Simulation summary

gas-phase protolysis Ir(acac)(cod) + HN(CH3)2 → Ir(N(CH3)2)(cod) + Hacac, Hacac: acetylacetone (enol), acac: acetylacetonate, cod: 1,5-cyclooctadiene | collision-limit rate theory on PBE0-D3(BJ)//ωB97X-D3(BJ) (remark: the same calculation in ωB97M-V missed its lab check on rates; no saddle was found, and the real rate may be far lower) | upper bound on log10(k_∞/cm³ molecule⁻¹ s⁻¹) at 100 °C: -29.5 | upper bound on log10(k_∞/cm³ molecule⁻¹ s⁻¹) at 200 °C: -25.0 | upper bound on log10(k_∞/cm³ molecule⁻¹ s⁻¹) at 300 °C: -22.0 | upper bound on log10(k_∞/cm³ molecule⁻¹ s⁻¹) at 400 °C: -19.9
gas-phase Cl/N(CH3)2 exchange between IrCl(CO)3 and Al(N(CH3)2)3 yielding Ir(N(CH3)2)(CO)3 and Al(N(CH3)2)2Cl | collision-limit rate theory on PW6B95-D3(BJ)//ωB97X-D3(BJ) (remark: not checked against measurements; no saddle was found, and the real rate may be far lower; the pair may be trapped as a complex) | upper bound on log10(k_∞/cm³ molecule⁻¹ s⁻¹) at 100 °C: -11.0 | upper bound on log10(k_∞/cm³ molecule⁻¹ s⁻¹) at 200 °C: -10.6 | upper bound on log10(k_∞/cm³ molecule⁻¹ s⁻¹) at 300 °C: -10.3 | upper bound on log10(k_∞/cm³ molecule⁻¹ s⁻¹) at 400 °C: -10.2
gas-phase protolysis Ni(acac)2 + HN(CH3)2 → Ni(N(CH3)2)(acac) + Hacac, Hacac: acetylacetone (enol), acac: acetylacetonate | collision-limit rate theory on ωB97M-V//ωB97X-D3(BJ) (remark: this method missed its lab check on rates; no saddle was found, and the real rate may be far lower; a ground state's spin is unsure) | upper bound on log10(k_∞/cm³ molecule⁻¹ s⁻¹) at 100 °C: -25.1 | upper bound on log10(k_∞/cm³ molecule⁻¹ s⁻¹) at 200 °C: -21.5 | upper bound on log10(k_∞/cm³ molecule⁻¹ s⁻¹) at 300 °C: -19.2 | upper bound on log10(k_∞/cm³ molecule⁻¹ s⁻¹) at 400 °C: -17.6
the gas-phase protolysis AlF3 + CH3SH → Al(CH3S)F2 + HF | collision-limit rate theory on r²SCAN-D4//ωB97X-D3(BJ) (remark: the same calculation in ωB97M-V missed its lab check on rates; no saddle was found, and the real rate may be far lower) | upper bound on log10(k_∞/cm³ molecule⁻¹ s⁻¹) at 100 °C: -19.7 | upper bound on log10(k_∞/cm³ molecule⁻¹ s⁻¹) at 200 °C: -17.5 | upper bound on log10(k_∞/cm³ molecule⁻¹ s⁻¹) at 300 °C: -16.1 | upper bound on log10(k_∞/cm³ molecule⁻¹ s⁻¹) at 400 °C: -15.1
CuI(g) + (CH3)2NNH2(g) → Cu(CH3N(CH3)NH)(g) + HI(g) | collision-limit rate theory on r²SCAN-D4//ωB97X-D3(BJ) (remark: the same calculation in ωB97M-V missed its lab check on rates; no saddle was found, and the real rate may be far lower; the pair may be trapped as a complex) | upper bound on log10(k_∞/cm³ molecule⁻¹ s⁻¹) at 100 °C: -27.2 | upper bound on log10(k_∞/cm³ molecule⁻¹ s⁻¹) at 200 °C: -23.5 | upper bound on log10(k_∞/cm³ molecule⁻¹ s⁻¹) at 300 °C: -21.1 | upper bound on log10(k_∞/cm³ molecule⁻¹ s⁻¹) at 400 °C: -19.4
the gas-phase ligand exchange TaH(CH3O)4 + AlH3 → TaH2(CH3O)3 + AlH2(CH3O) | collision-limit rate theory on ωB97M-V//ωB97X-D3(BJ) (remark: not checked against measurements; no saddle was found, and the real rate may be far lower; the pair may be trapped as a complex) | upper bound on log10(k_∞/cm³ molecule⁻¹ s⁻¹) at 100 °C: -9.6 | upper bound on log10(k_∞/cm³ molecule⁻¹ s⁻¹) at 200 °C: -9.4 | upper bound on log10(k_∞/cm³ molecule⁻¹ s⁻¹) at 300 °C: -9.3 | upper bound on log10(k_∞/cm³ molecule⁻¹ s⁻¹) at 400 °C: -9.3
gas-phase formation of ZrH2Cl2 and AlH2Cl from ZrHCl3 and AlH3 via ligand exchange | collision-limit rate theory on PW6B95-D3(BJ)//ωB97X-D3(BJ) (remark: not checked against measurements; no saddle was found, and the real rate may be far lower; the pair may be trapped as a complex) | upper bound on log10(k_∞/cm³ molecule⁻¹ s⁻¹) at 100 °C: -15.5 | upper bound on log10(k_∞/cm³ molecule⁻¹ s⁻¹) at 200 °C: -13.9 | upper bound on log10(k_∞/cm³ molecule⁻¹ s⁻¹) at 300 °C: -12.9 | upper bound on log10(k_∞/cm³ molecule⁻¹ s⁻¹) at 400 °C: -12.1
gas-phase formation of NbH2Cl3 and AlH2Cl from NbHCl4 and AlH3 via ligand exchange | collision theory for hard spheres 5 Å across (remark: not checked against measurements; no saddle was found, and the real rate may be far lower) | upper bound on log10(k_∞/cm³ molecule⁻¹ s⁻¹) at 100 °C: -9.4 | upper bound on log10(k_∞/cm³ molecule⁻¹ s⁻¹) at 200 °C: -9.3 | upper bound on log10(k_∞/cm³ molecule⁻¹ s⁻¹) at 300 °C: -9.3 | upper bound on log10(k_∞/cm³ molecule⁻¹ s⁻¹) at 400 °C: -9.2
gas-phase formation of Ir(NH2NH)Cl2 and HCl from IrCl3 and N2H4 by protonolysis | collision theory for hard spheres 5 Å across (remark: not checked against measurements; no saddle was found, and the real rate may be far lower; needs a change of spin, so may be far slower; another path, which needs no crossing of spins, may set the rate) | upper bound on log10(k_∞/cm³ molecule⁻¹ s⁻¹) on the singlet surface at 100 °C: -9.4 | upper bound on log10(k_∞/cm³ molecule⁻¹ s⁻¹) on the singlet surface at 200 °C: -9.3 | upper bound on log10(k_∞/cm³ molecule⁻¹ s⁻¹) on the singlet surface at 300 °C: -9.3 | upper bound on log10(k_∞/cm³ molecule⁻¹ s⁻¹) on the singlet surface at 400 °C: -9.3
gas-phase formation of TiH2I2 and AlH2I from TiHI3 and AlH3 via ligand exchange | collision-limit rate theory on PW6B95-D3(BJ)//ωB97X-D3(BJ) (remark: not checked against measurements; no saddle was found, and the real rate may be far lower; the pair may be trapped as a complex) | upper bound on log10(k_∞/cm³ molecule⁻¹ s⁻¹) at 100 °C: -14.3 | upper bound on log10(k_∞/cm³ molecule⁻¹ s⁻¹) at 200 °C: -12.8 | upper bound on log10(k_∞/cm³ molecule⁻¹ s⁻¹) at 300 °C: -11.9 | upper bound on log10(k_∞/cm³ molecule⁻¹ s⁻¹) at 400 °C: -11.2
gas-phase formation of TiH3Br and HBr from TiH2Br2 and H2 by protonolysis | collision-limit rate theory on r²SCAN-D4//ωB97X-D3(BJ) (remark: the same calculation in ωB97M-V missed its lab check on rates; no saddle was found, and the real rate may be far lower) | upper bound on log10(k_∞/cm³ molecule⁻¹ s⁻¹) at 100 °C: -37.7 | upper bound on log10(k_∞/cm³ molecule⁻¹ s⁻¹) at 200 °C: -31.4 | upper bound on log10(k_∞/cm³ molecule⁻¹ s⁻¹) at 300 °C: -27.4 | upper bound on log10(k_∞/cm³ molecule⁻¹ s⁻¹) at 400 °C: -24.5
the gas-phase protolysis Ga(CH3O)2F + CH3OH → Ga(CH3O)3 + HF | collision-limit rate theory on PW6B95-D3(BJ)//ωB97X-D3(BJ) (remark: the same calculation in ωB97M-V missed its lab check on rates; no saddle was found, and the real rate may be far lower) | upper bound on log10(k_∞/cm³ molecule⁻¹ s⁻¹) at 100 °C: -14.5 | upper bound on log10(k_∞/cm³ molecule⁻¹ s⁻¹) at 200 °C: -13.6 | upper bound on log10(k_∞/cm³ molecule⁻¹ s⁻¹) at 300 °C: -13.0 | upper bound on log10(k_∞/cm³ molecule⁻¹ s⁻¹) at 400 °C: -12.6
gas-phase formation of MoH2(O)2 and BH2Br from MoH(O)2Br and BH3 via ligand exchange | collision-limit rate theory on PBE0-D3(BJ)//ωB97X-D3(BJ) (remark: not checked against measurements; no saddle was found, and the real rate may be far lower; the pair may be trapped as a complex) | upper bound on log10(k_∞/cm³ molecule⁻¹ s⁻¹) at 100 °C: -18.1 | upper bound on log10(k_∞/cm³ molecule⁻¹ s⁻¹) at 200 °C: -16.2 | upper bound on log10(k_∞/cm³ molecule⁻¹ s⁻¹) at 300 °C: -14.9 | upper bound on log10(k_∞/cm³ molecule⁻¹ s⁻¹) at 400 °C: -14.0
formation of PtH(SiHCl2)(CH3)2(CO) from Pt(CH3)2(CO) and SiH2Cl2 by gas-phase oxidative addition | collision-limit rate theory on ωB97M-V//ωB97X-D3(BJ) (remark: this method missed its lab check on rates; no saddle was found, and the real rate may be far lower; may be far slower at low pressure; the bond is only partly broken in the product) | upper bound on log10(k_∞/cm³ molecule⁻¹ s⁻¹) at 100 °C: -9.6 | upper bound on log10(k_∞/cm³ molecule⁻¹ s⁻¹) at 200 °C: -9.5 | upper bound on log10(k_∞/cm³ molecule⁻¹ s⁻¹) at 300 °C: -9.5 | upper bound on log10(k_∞/cm³ molecule⁻¹ s⁻¹) at 400 °C: -9.5